1. gallium phosphide, Ga self-interstitial, in its lowest form at each charge: r²SCAN (remark: not checked against measurements) ΔV_rel (q = +2, EF = EV) 22.4 Å^3, ΔV_rel (q = +2, EF = EC) 16.3 Å^3, dE_f/dε_∥ ((001) biaxial strain, tension positive, charge state +2, EF = E_VBM) -141 meV/%, strain sensitivity of the charged-state formation energy at the VBM, q = +2, uniaxial tensile stress along [110], signed per unit tensile strain -69 meV/%
2. amorphous MoO3 with 4.1 OH per nm² (a model of molybdenum's native oxide), reaction C2H5O* → C2H4 + OH* at a full inhibitor layer of ethanol (bound by EtOH + OH* → C2H5O* + H2O; 3.4 per nm²), 1.46 nm² cell: HSE06-D3(BJ)//r²SCAN+rVV10 (remark: r2SCAN+rVV10 missed its lab check on layers' densities and losses; one patch of a glass that a learned potential made) ΔEr (gaseous product desorbed) 1.05 eV
3. clean, 2×1-reconstructed (001) face of silicon, band of the Si-H stretch of SiH3 bonded to Si (the lower in wavenumber of 2 such; one mode per cell) at the reacting site after the step Si2H6(g) → Si2H5* + H* (at the two atoms of one dimer (bare Si and bare C)), 2.4 nm² cell: GGA-PBEsol (remark: not checked against measurements; the product may have lower forms) infrared intensity per cell for polarization perpendicular to the surface 34 km/mol
4. amorphous HfO2 with 6.7 OH/nm², tetrakis(tert-butoxo)hafnium adsorbed on a full inhibitor layer of ethanol (bound by EtOH + OH* → C2H5O* + H2O; 5.9 per nm²), 1.19 nm² cell: ωB97M-V//r²SCAN+rVV10 (remark: not checked against measurements; crowded by its periodic images; one patch of a glass that a learned potential made) molecular E_ads, negative for exothermic adsorption -1.14 eV